BaSrTiSnO6 (space group P4mm) was studied in DFT (PBEsol) (remark: doubtful), where its m_h* (harmonic average over directions) equals 1.115 m₀.
Within revPBE, YAl4BN6 (space group P3m1) (at 6 GPa) is found to have a m_h* (harmonic average over directions) of 1.039 m₀.
Within BLYP, SnTi3O8 (tin titanium oxide) (space group P-4) (remark: doubtful) is found to have a m_h* (harmonic average over directions) of 2.748 m₀.
Within GLLB-SC, ZrGeSi2O8 (space group P3) (at 2 GPa) (remark: doubtful) is found to have a m_h* (harmonic average over directions) of 3.393 m₀.
Within DFT (PBE), InAl5As6 (indium aluminum arsenide) (space group Pmm2) is found to have a m_h* (harmonic average over directions) of 0.374 m₀.
Within DFT (PBEsol), GaB2N2P (space group P3m1) is found to have a m_h* (harmonic average over directions) of 0.371 m₀.
Within DFT (PBE), GeSc2Se2Te2 (space group Imm2) (remark: doubtful: the gap is so narrow that the bands may be inverted) is found to have a m_h* (harmonic average over directions) of 0.248 m₀.
Within DFT-LDA, BaSrZr2O6 (barium strontium zirconium oxide) (space group Amm2) (remark: doubtful) is found to have a m_h* (harmonic average over directions) of 1.287 m₀.
SiO2 (space group Ima2) (-0.8% isotropic strain within the (001) plane) was studied in GLLB-SC (remark: doubtful), where its m_h* (harmonic average over directions) equals 4.170 m₀.
Within DFT (r2SCAN), BaSi6N8 (space group Imm2) (-0.5% isotropic strain within the (100) plane) is found to have a m_h* (harmonic average over directions) of 1.744 m₀, a ΔE vs. the undeformed cell of 0.837 meV/atom and an avg. in-plane stress (+ = tension) of -1.961 GPa.
Within DFT (PBE), Ge2N2O (space group Cmc21) (-1.2% uniaxial strain along [001]) is found to have a m_h* (harmonic average over directions) of 1.701 m₀, a ΔE vs. the undeformed cell of 1.559 meV/atom and an applied uniaxial stress (σ > 0 for tension) of -2.683 GPa.
Within DFT (PBE), a freestanding sheet of ZrSn3S4Se4 (remark: doubtful: the gap is so narrow that the bands may be inverted) is found to have a m_h* (harmonic average over directions) of 0.330 m₀.
Within DFT (PBE), HfZrO4 (space group P4/mmm) (at 8 GPa) (remark: doubtful) is found to have a m_h* (harmonic average over directions) of 0.709 m₀.
Within PBE+D3(BJ), Bi2Te3 (space group R-3m) (-0.75% biaxial strain in the (0001) plane) (remark: doubtful: the gap is so narrow that the bands may be inverted) is found to have a m_h* (harmonic average over directions) of 0.056 m₀. In the lab, unstrained Bi2Te3 (R-3m) shows a hole mass of 0.21 m_e (300 K).
Al2PAs (space group R3m) was studied in mBJ, where its m_h* (harmonic average over directions) equals 0.344 m₀.
Within DFT (PBEsol), Ge2HfSnO6 (space group I4/m) is found to have a m_h* (harmonic average over directions) of 0.874 m₀.
Within DFT (r2SCAN), ZrSiC2 (space group P3m1) is found to have a m_h* (harmonic average over directions) of 0.296 m₀.
W2Mo2S7Te (space group P3m1) was studied in rev-vdW-DF2 (remark: doubtful: the gap is so narrow that the bands may be inverted), where its m_h* (harmonic average over directions) equals 0.980 m₀.
Within LDA+U, Sr3TeO6 (space group R-3) is found to have a m_h* (harmonic average over directions) of 1.918 m₀.
A sheet of SnO (+3% uniaxial strain along a shortest lattice vector, other dimensions held) was studied in DFT (r2SCAN) (remark: doubtful), where its m_h* (harmonic average over directions) equals 4.936 m₀ and its ΔE vs. the undeformed cell equals 3.604 meV/atom.
Within DFT (PBEsol), ferroelectric orthorhombic ZrO2 (+1% isotropic strain within the (001) plane) is found to have a m_h* (harmonic average over directions) of 1.892 m₀, a ΔE vs. the undeformed cell of 3.042 meV/atom and an avg. in-plane stress (+ = tension) of 4.301 GPa.
In8TeSSe6 (space group Cm) (-1.6% isotropic strain within the (100) plane) was studied in PBE+D3(BJ), where its m_h* (harmonic average over directions) equals 0.181 m₀, its ΔE vs. the undeformed cell equals 3.605 meV/atom and its avg. in-plane stress (+ = tension) equals -1.243 GPa.
Sr2SbNbO6 (space group Pmm2) was studied in DFT (PBE), where its m_h* (harmonic average over directions) equals 0.835 m₀.
Within rSCAN, Ag3SCl (space group R3) is found to have a m_h* (harmonic average over directions) of 2.109 m₀.
Within DFT (r2SCAN), Pb2HfTiO6 (space group I4mm) (+2% biaxial strain in the (100) plane) is found to have a m_h* (harmonic average over directions) of 0.554 m₀ and an avg. in-plane stress (+ = tension) of 4.389 GPa.
Si2GeN4 (space group P21/m) (+2.4% shear strain between [100] and [010]) was studied in DFT (PBE), where its m_h* (harmonic average over directions) equals 1.148 m₀, its ΔE vs. the undeformed cell equals 1.655 meV/atom and its shear stress τ equals 1.951 GPa.
Within DFT (PBE), Mg4SnSiO8 (space group P2/m) (at 3 GPa) is found to have a m_h* (harmonic average over directions) of 1.482 m₀.
Pb2LaTaO6 (space group Pmm2) was studied in DFT (PBE) (remark: doubtful), where its m_h* (harmonic average over directions) equals 1.280 m₀.
RbLiF2 (rubidium lithium fluoride) (space group C2/c) (+1.6% [100] uniaxial strain) was studied in DFT (PBEsol) (remark: doubtful), where its m_h* (harmonic average over directions) equals 5.919 m₀.
cubic perovskite PbHfO3 was studied in DFT (r2SCAN) (remark: doubtful), where its m_h* (harmonic average over directions) equals 0.497 m₀.
Zr3GeO8 (space group Pmmm) (+1% uniaxial strain along [010]) was studied in DFT (r2SCAN), where its m_h* (harmonic average over directions) equals 2.128 m₀, its ΔE vs. the undeformed cell equals 1.221 meV/atom and its applied uniaxial stress (σ > 0 for tension) equals 3.537 GPa.
CaCuF4 (space group I4/mcm) (on the lattice of CaFeF4) was studied in DFT (PBEsol) (remark: doubtful), where its m_h* (harmonic average over directions) equals 2.752 m₀.